compound & symmetry & system & method & remark & result \\
\hline
ordered HgS0.6Se0.4 & Cm & uniaxial [010] strain of +0.8% & PET-OMAD-S (machine-learned potential) & - & ΔE vs. the undeformed cell 0.229 meV per atom; uniaxial stress σ (positive in tension) 0.337 GPa \\
ordered Mg0.5Hg0.5S0.75Te0.25 & R3m & - & r²SCAN & - & average volume per atom 26.9 Å³ per atom \\
ScIr2Al & Fm-3m & - & PET-MAD-S 1.6 (machine-learned potential) & - & Voigt–Reuss–Hill shear modulus 109.1 GPa; polycrystalline Young's modulus (Hill) 276.0 GPa; single-crystal elastic constant C11 340.9 GPa; single-crystal elastic constant C12 122.8 GPa; single-crystal elastic constant C44 109.2 GPa; ν_VRH 0.265 \\
ordered Hf0.5Ti0.5Si0.5Ge0.5 & P21/m & +0.8% equibiaxial strain in (001) & GGA-PBEsol & - & D(E) averaged from about 0.2 eV below to about 0.2 eV above EF 0.373 states/eV per atom; ΔE vs. the undeformed cell 1.563 meV per atom; average in-plane stress (tensile positive) 1.970 GPa \\
ordered AgCuAl0.5In0.5GaSe2Te2 & C2 & +2% equibiaxial strain in (100) & TPSSh & - & calculated minimum direct band gap 0.942 eV \\
ordered Al4.5Ga1.5N & P-3m1 & - & SevenNet-l3i5 (machine-learned potential) & - & lowest zone-centre optic mode frequency (negative when imaginary) -96.38 cm-1 \\
PdTa & P4/mmm & - & GGA-PBEsol & - & D(E) averaged from about 0.2 eV below to about 0.2 eV above EF 0.746 states/eV per atom; average vF 5.392 10⁵ m/s; Voigt–Reuss–Hill shear modulus 86.18 GPa; polycrystalline Young's modulus (Hill) 229.8 GPa; single-crystal elastic constant C11 414.2 GPa; single-crystal elastic constant C12 109.0 GPa \\
CoPdSi & P4/nmm & - & AM05 & - & calculated E_gap 0.00 eV \\
AlGaS3 & R3m & - & vdW-DF2 & doubtful & hole conductivity effective mass (directional harmonic mean) 0.600 m₀ \\
C2H9N4O4As & Cc & - & HSE06+D3 & doubtful & conduction-band effective mass 2.41 m₀ \\
Ag2Cu2Rh3 & I4mm & - & r²SCAN & - & theoretical density 10.91 g cm⁻³; mean nearest-neighbour distance 2.635 Å; a-axis lattice constant 2.731 Å; unit-cell parameter c 26.59 Å; mean distance between the rhodium site and the 12 closest atoms 2.707 Å \\
N8Ti3Y5 & R-3m & - & HSE & - & D(E) averaged from about 0.4 eV below to about 0.4 eV above EF 0.221 states/eV per atom \\
ordered CrS1.5Se0.5 & P3m1 & ε_biax = +1% in the (0001) plane, all other strains zero & r2SCAN+D3(BJ) & - & mean nearest-neighbour distance 2.310 Å; shortest center-to-vertex distance in the Cr coordination polyhedron 2.284 Å; longest Cr–X distance (X = first-shell neighbor) 2.402 Å \\
Fe7Ni3PdRu3 & P4mm & - & r²SCAN & doubtful & D(E) averaged from about 0.4 eV below to about 0.4 eV above EF 0.878 states/eV per atom; electron spin polarization in an energy window around EF -29.25 %; maximum local spin moment 3.106 μ_B \\
Fe7Ti2 & Fmmm & - & r²SCAN & doubtful & lowest zone-centre optic mode frequency (negative when imaginary) 84.03 cm-1 \\
ordered Cs0.5K0.5GeP & P3m1 & - & r²SCAN & - & conduction-band effective mass 0.45 m₀ \\